Computed values

Task: estimate the HSE result for hexagonal Ba3Sr3Sb2N2 in P63/mmc.
Answer: calculated band gap 1.38 eV

Q: What does an optimally tuned hybrid (PBE-based) give for monoclinic GeNb2O6 in C2/c?
A: The tuned share of exact exchange at short range is 25.0 % and the spread of the Wannier function that it's tuned on is 3.07 Å².

Task: estimate the r2SCAN+rVV10 result for monoclinic CaP3 in C2/m.
Answer: formation energy -0.77 eV per atom

Q: What does r2SCAN+rVV10 give for orthorhombic TaV3C2 in Imma?
A: The density is 8.44 g/cm³, the energy above competing phases is 110 meV/atom, the cohesive energy is 6.94 eV/atom and the states at Fermi level is 0.64 per eV per atom.